Computed values

[DFT-r2SCAN] LaYCu2S4 (No. 164): calculated lowest direct band-gap energy E_dir = 2.433 eV
[PET-OMat-S+D3(BJ) (machine-learned potential)] Cs2K2Mg4SbAs3 (No. 107): S-wave velocity of the polycrystalline material = 1.946 km/s, elastic-constant Debye temperature T_D = 207.8 K
[MS1] BaPtSn2Si (No. 107): formation energy per atom = -0.65 eV atom⁻¹
[DFT-r2SCAN] TiTaNbIr (No. 216): length of lattice vector a = 6.368 Å, calculated density = 13.22 g/cm^3, mean NN distance = 2.758 Å
[PET-OMat-S (machine-learned potential)] CoBiSe (No. 31), on the lattice of CoBiTe (remark: without LO-TO splitting): highest-frequency Γ mode without LO–TO splitting = 186 cm⁻¹
[DFT-r2SCAN] zinc tin antimonide (No. 160) (remark: without LO-TO splitting): highest-frequency Γ mode without LO–TO splitting = 203 cm⁻¹
[DFT (LDA)] AuAlSe2 (No. 166): effective mass of electrons = 0.15 m0
[r2SCAN+SOC] Ta4MoW (Cmmm): V/N = 17.2 A^3/atom
[DFT-HSE06] CsLaS2O8 (No. 164): calculated lowest direct band-gap energy E_dir = 6.790 eV
[DFT-PBEsol] Zn5SeTe4 (I-4): orientationally averaged effective hole mass (harmonic average) = 0.190 m0, isotropic shear modulus μ (Hill approximation) = 24.97 GPa, Young's modulus (Voigt–Reuss–Hill average) = 64.72 GPa, C11 = 80.66 GPa, C12 = 35.81 GPa
[r2SCAN+D3(BJ)] Sb2Se2S (No. 12): length of lattice vector a = 6.892 Å, length of lattice vector b = 3.978 Å, cell parameter along the c axis = 9.794 Å, calculated density = 5.515 g/cm^3, mean NN distance = 2.799 Å, S–neighbour distance averaged over the 6 closest atoms = 2.892 Å
[SevenNet-l3i5 (machine-learned potential)] MgCa4O5 (No. 87) (remark: without LO-TO splitting): highest-frequency Γ mode without LO–TO splitting = 432 cm⁻¹
[r2SCAN+D3(BJ)-ATM] ZnVN2 (No. 166), on the lattice of MgVN2: density of states within about 0.2 eV of the Fermi energy = 0.639 states/eV per atom, avg. Fermi velocity v_F = 2.747 10⁵ m/s
[MACE-MPA-0 (machine-learned potential)] ZnCrF6 (No. 148), -2.4% uniaxial strain along [0001]: lowest q = 0 optical phonon frequency ν_opt (minus sign if imaginary) = 95.56 cm⁻¹
[DFT-r2SCAN] BaPdAs (No. 187): V/N = 26.2 A^3/atom
[mBEEF] RbAu3S2 (No. 164): effective mass of electrons = 0.41 m0